Simulation summary

IrCo2Cu2Al5 (space group C2/m, monoclinic)
functional: SevenNet-0 (machine-learned potential)
bulk modulus B_0: 109 GPa

CaMg2Zn9 (space group C2/m, monoclinic), v_Mg[0] center, 36-atom host supercell
functional: r²SCAN
avg. 1NN radial relaxation around the defect (+ outward, − inward): -0.031 Å
largest displacement magnitude among host-lattice atoms: 0.101 Å

HfZrSn2S8 (space group I-4m2), neutral Sn vacancy (site 1 of 2), 24-atom cell, from the pure elements
functional: LAK
remark: doubtful: it includes the strain energy of another functional's geometry
defect formation energy: 4.04 eV

(0 0 1)-oriented BiMnO3 surface (space group Pnma, orthorhombic), 10.8-Å-thick slab
functional: r²SCAN+rVV10
highest spin magnetic moment among all atomic sites: 3.465 μ_B